DFT results

WMo2ReS8 (Cm, no. 8), -1.5% [010] uniaxial strain by PBE+D3(BJ) -> volume 17.1 Å3/atom
ordered Hf0.25Zr0.75Si (Pm, no. 6), shear strain of +2.4% between the [100] and [010] directions by optB88-vdW -> N(E) within ~0.2 eV of EF 0.256 states/eV per atom
VSiO4 (I41md) by r²SCAN -> calculated VBM–CBM gap 1.08 eV
AgCuIn2 (P3m1, no. 156) by GGA-PBE -> N(E) within ~0.2 eV of EF 0.352 states/eV per atom, mean magnitude of the group velocity on the Fermi surface 9.160 10⁵ m/s
Ba2MgCl4I2 (I4/mmm, no. 139) by MACE-MPA-0 (machine-learned potential) -> minimum optical phonon frequency ω_min at the Γ point (imaginary modes negative) -52.07 cm⁻¹
Tl4C3 (R-3m, no. 166) by GGA-PBEsol -> volume 18.9 Å3/atom
Ta2NbN3 (P-6, no. 174), -0.75% biaxial strain parallel to (10-10) by GGA-PBE -> volume 11.4 Å3/atom
Cs3AgO (P6_3/mmc, no. 194), (10-10) biaxial strain, ε∥ = -3%, ε⊥ = 0 by GGA-PBEsol -> εs 10.8
Ca2Hg3Ge (R-3m, no. 166), +3% [11-20] uniaxial strain by GGA-PBE -> lattice parameter a 5.872 Å, unit-cell parameter c 15.04 Å, mass per unit volume 8.194 g/cm³, mean NN distance 3.095 Å, shortest Ge–neighbor distance in the first coordination shell 3.032 Å, maximum distance from Ge to its first-shell neighbors 3.039 Å
TaVRu2 (P4/mmm), -1.5% biaxial strain in the (001) plane by WC -> N(E) within ~0.2 eV of EF 0.867 states/eV per atom, mean magnitude of the group velocity on the Fermi surface 3.870 10⁵ m/s
SnCdO2 (Cm) by rVV10 -> ΔHf -1.20 eV/atom
Al3PAs2 (I-4m2, no. 119) by GFN1-xTB (tight binding) -> volume 21.5 Å3/atom